Simulation summary

At the r²SCAN + spin-orbit coupling level, Ag3SbTe3 in R-3 shows a spin splitting ΔE_VB of 0.00 meV, a valence-band spin-splitting coefficient α of 0.00 eV Å, an energy separation of the spin-split conduction bands of 0.00 meV and a CB spin-splitting coefficient α of 0.00 eV Å.
According to r²SCAN + spin-orbit coupling, Mg1 P2 in P4₃2₁2 has a spin splitting ΔE_VB of 13 meV and an energy separation of the spin-split conduction bands of 0.00 meV.
According to r²SCAN + spin-orbit coupling, C₁₀H₈Cl₃NOS in P1̄ has a spin splitting ΔE_VB of 0.00 meV, a valence-band spin-splitting coefficient α of 0.00 eV Å, an energy separation of the spin-split conduction bands of 0.00 meV and a CB spin-splitting coefficient α of 0.00 eV Å.
At the r²SCAN + spin-orbit coupling level, Cs3AcSb2O6 in P-3m1 shows a spin splitting ΔE_VB of 0.00 meV, a valence-band spin-splitting coefficient α of 0.00 eV Å, an energy separation of the spin-split conduction bands of 0.00 meV and a CB spin-splitting coefficient α of 0.00 eV Å.
According to r²SCAN + spin-orbit coupling, C22H26CdN8O6 in P-1 has a spin splitting ΔE_VB of 0.00 meV, a valence-band spin-splitting coefficient α of 0.00 eV Å, an energy separation of the spin-split conduction bands of 0.00 meV and a CB spin-splitting coefficient α of 0.00 eV Å.
According to r²SCAN + spin-orbit coupling, Ag1 Cl4 Cs2 Rb1 in Cmcm has a spin splitting ΔE_VB of 0.00 meV, a valence-band spin-splitting coefficient α of 0.00 eV Å, an energy separation of the spin-split conduction bands of 0.00 meV and a CB spin-splitting coefficient α of 0.00 eV Å.
At the r²SCAN + spin-orbit coupling level, Cd1 Mg30 O32 Zn1 in P4/mmm shows a spin splitting ΔE_VB of 0.00 meV, a valence-band spin-splitting coefficient α of 0.00 eV Å, an energy separation of the spin-split conduction bands of 0.00 meV and a CB spin-splitting coefficient α of 0.00 eV Å.
At the r²SCAN + spin-orbit coupling level, TlAgF4 in Cmmm shows a spin splitting ΔE_VB of 0.00 meV, a valence-band spin-splitting coefficient α of 0.00 eV Å, an energy separation of the spin-split conduction bands of 0.00 meV and a CB spin-splitting coefficient α of 0.00 eV Å.
According to r²SCAN + spin-orbit coupling, Bi1 Ga1 Se5 Sr2 in Cmc2₁ has a spin splitting ΔE_VB of 25 meV, an energy separation of the spin-split conduction bands of 5 meV and a CB spin-splitting coefficient α of 0.19 eV Å.
At the r²SCAN + spin-orbit coupling level, spinel cadmium gallate in Fd3̄m shows a spin splitting ΔE_VB of 0.00 meV, a valence-band spin-splitting coefficient α of 0.00 eV Å, an energy separation of the spin-split conduction bands of 0.00 meV and a CB spin-splitting coefficient α of 0.00 eV Å.
At the r²SCAN + spin-orbit coupling level, As1 Cu4 K1 S4 in P2₁ shows a spin splitting ΔE_VB of 41 meV, a valence-band spin-splitting coefficient α of 0.36 eV Å, an energy separation of the spin-split conduction bands of 0.00 meV and a CB spin-splitting coefficient α of 0.07 eV Å.
At the r²SCAN + spin-orbit coupling level, P1 Ru1 S1 in P2₁ shows a spin splitting ΔE_VB of 0.00 meV, an energy separation of the spin-split conduction bands of 6 meV and a CB spin-splitting coefficient α of 0.07 eV Å.
According to r²SCAN + spin-orbit coupling, Ba2ZnO2F2 in I4/mmm has a spin splitting ΔE_VB of 0.00 meV, a valence-band spin-splitting coefficient α of 0.00 eV Å, an energy separation of the spin-split conduction bands of 0.00 meV and a CB spin-splitting coefficient α of 0.00 eV Å.
According to r²SCAN + spin-orbit coupling, Al1 Ca1 H6 Na1 in F4̄3m has a spin splitting ΔE_VB of 0.00 meV and an energy separation of the spin-split conduction bands of 0.00 meV.
According to r²SCAN + spin-orbit coupling, Hg1 K2 Se2 Sn1 Te2 in Fmm2 has a spin splitting ΔE_VB of 9 meV, an energy separation of the spin-split conduction bands of 4 meV and a CB spin-splitting coefficient α of 0.24 eV Å.
According to r²SCAN + spin-orbit coupling, La1 O6 Pa1 Ra2 in Fm3̄m has a spin splitting ΔE_VB of 0.00 meV, a valence-band spin-splitting coefficient α of 0.00 eV Å, an energy separation of the spin-split conduction bands of 0.00 meV and a CB spin-splitting coefficient α of 0.00 eV Å.